First-principles data

compound; case; method; remark; Ru 3d5/2 core-level binding energy (CLBE, Fermi-level reference, aligned to one measured peak) [eV]; Ru 3d5/2 BE shift from the substrate signal [eV]; initial-state component of the Ru 3d5/2 binding energy shift with respect to the substrate line [eV]; final-state term of ΔEB(Ru 3d5/2) relative to the substrate peak [eV]
Ru(0001)-(2×2) with 0.25 ML of O in hcp sites; "surface Ru atom (bonded to 9 Ru, and to I of the adsorbate; 1.2 Å below the adsorbate-free surface's top heavy atom; one of 2 alike) beside intact adsorbed HfI4, surface coverage 0.99 nm⁻²"; r²SCAN ΔSCF on r²SCAN+rVV10 geometries; "its lab check passed, but had no case like this; partly dissociated, with a bond stretched by over 18%; a bond of the surface opens"; 279.56; -0.43; -0.39; -0.04